Calculations on zircon-type yttrium arsenate (I41/amd) with r²SCAN+rVV10 yield a maximum M_2 (longitudinal acoustic mode) of 1.13 10⁻¹⁵ s³/kg, a maximum n⁷p²/(ρv) for Brillouin scattering of 72.0 10⁻⁹ m² s/kg, a pressure derivative of the average refractive index (dn/dP) of 0.98 10⁻³ per GPa and a largest stress-optical coefficient of 12.43 per TPa. With r2SCAN, we obtain for Ag2BeSnSe4 (I-42m) a shear modulus G of 18 GPa and a Young's modulus of 50 GPa. Calculations on ZnInAsTe (I212121) with HSE06 yield a calculated smallest direct band-gap energy E_g,dir of 1.10 eV and a calculated band gap with SOC of 0.89 eV. Calculations on Na2Se2O7 (P-1) (temperature: 300) with Boltzmann equation in the hybrid HSE06 yield an average κ_L at room temperature (HSE06, BTE) of 0.851 W/(m·K), a phonon thermal conductivity κ_ph in the direction where it is lowest, from the Boltzmann equation with HSE06 at room temperature of 0.62 W/(m·K), a κ_L anisotropy (max/min) at room temperature from the HSE06 phonon BTE of 1.68, an average phonon linewidth as a percentage of frequency at room temperature from a BTE calculation at the HSE06 level of 7.57 % and a ratio of coherences' conductivity κ_C to total lattice thermal conductivity at room temperature (Boltzmann equation, HSE06) of 38.14 %. Calculations on Sr2BeSi2O7 (P-421m) with r2SCAN yield a magnetization M of 0.00 μB/atom. Calculations on BeZnSn2Sb4 (I-4) with HSE06 yield a calculated smallest direct band-gap energy E_g,dir of 0.87 eV. With r2SCAN, we obtain for a (10-10) slab of GdCdSn (P-62m) a vacuum work function of 3.43 eV. With HSE06, we obtain for InAsSe (Pnma) a calculated smallest direct band-gap energy E_g,dir of 1.19 eV and a calculated band gap with SOC of 1.16 eV. Calculations on LaYO3 (Ibca) with HSE06 yield a magnetization M of 0.00 μB/atom. With r2SCAN, we obtain for Ra2Y2O5 (Pbam) a volume of 18.6 Å³ per atom. With PBEsol, we obtain for YRe2SiC (Pnma) a magnetization M of 0.00 μB/atom. With Boltzmann equation in r²SCAN, we obtain for Mg2Si2AsP3 (C2) a proportion of κ_L due to wave-like phonon tunnelling at room temperature (Boltzmann equation, r2SCAN) of 0.53 %, a ratio of the largest to the smallest principal lattice thermal conductivity at room temperature calculated with r2SCAN of 1.21, a minimum over directions of the r2SCAN lattice thermal conductivity (LTC) at room temperature of 18.42 W/(m·K), an average frequency-normalised phonon broadening at room temperature at the r2SCAN level of 0.6 % and a lattice thermal conductivity (κ_xx + κ_yy + κ_zz)/3 at room temperature (r2SCAN, BTE) of 19.91 W/(m·K). Calculations on ZnAs2 (P21/c) with r²SCAN+rVV10 yield a bulk modulus B of 63 GPa. Measurements on ZnAs2 (P21/c) find a bulk modulus of 56 GPa. With linear response in r²SCAN, we obtain for La2PtGe (Amm2) a λ_ep of 0.31. Calculations on Ni7Si3 (C2/m) with r2SCAN yield a lowest principal resistivity ρ_min at room temperature (phonon scattering only) of 18.23 μΩ·cm. Calculations on lanthanum hafnium oxide pyrochlore with G0W0@r²SCAN, with spin-orbit coupling where it matters, at 300 K yield a G0W0 hole density-of-states effective mass of 2.87 m0. With r²SCAN+rVV10, we obtain for ScTe2 (Immm) (remark: without scattering by electrons; metallic, and in good metals electrons carry most of the heat; the lattice part leaves out scattering by electrons, so may be too high) a r²SCAN Wiedemann-Franz electronic thermal conductivity κ_el at room temperature of 18.00 W/(m·K), an a-axis lattice thermal conductivity at room temperature (r2SCAN, phonon BTE) of 3.19 W/(m·K), a r2SCAN lattice thermal conductivity κ_L in the b direction at room temperature from the phonon Boltzmann equation of 2.51 W/(m·K), a phonon thermal conductivity along the c axis at room temperature from r2SCAN Boltzmann transport calculations of 2.54 W/(m·K), a r2SCAN-BTE orientationally averaged lattice thermal conductivity at room temperature in the isotopically pure limit of 2.78 W/(m·K) and a phonon thermal conductivity κ_ph in the direction where it is highest, from the Boltzmann equation with r2SCAN at room temperature of 3.19 W/(m·K). With r²SCAN+U, we obtain for Li7Cu5Mn12O32 (R3) a largest site-resolved magnetic moment of 2.66 μB, a magnetisation μ_0M of 0.69 T, an abs((N_↑ − N_↓)/(N_↑ + N_↓)) at E_F of 100 % and a lowest energy among non-FM spin configurations, referenced to FM of -26 meV per magnetic atom. Calculations on Nd2Zn2Ga3 (Cmcm) with r2SCAN yield a r2SCAN electron-phonon resistivity at room temperature in the lowest-resistivity direction, including any SOC correction of 31.18 μΩ·cm. With r2SCAN, we obtain for YTa2Ru3 (P-3m1) a crystal density of 12.42 g/cc, a formation energy ΔE_cp relative to the most competing phases of 102 meV atom⁻¹, a cohesive energy of the solid of 6.84 eV atom⁻¹ and a Fermi-level density of states of 0.54 per eV per atom. Calculations on the (132) surface of AgCuAl2S4 (I-4) with r²SCAN+rVV10 yield a γ_surf of 0.83 J/m2. Calculations on Mo2SbAs3O12 (Pm) (temperature: 900, bands: hse06, carriers: electrons, doping: 19) with perturbation theory (r²SCAN) yield a high-frequency dielectric constant used as input to AMSET of 4.7. Calculations on Nb3As (Pm-3n) with phonons alone in r²SCAN, at 300 K yield a r2SCAN electron mean free path at room temperature, including any spin-orbit correction of 4.8 nm and a phonon contribution to the electrical resistivity at room temperature of 68.57 μΩ·cm. Calculations on ZnIn2SeS3 (P2/m) with r2SCAN yield a bulk modulus B of 33 GPa.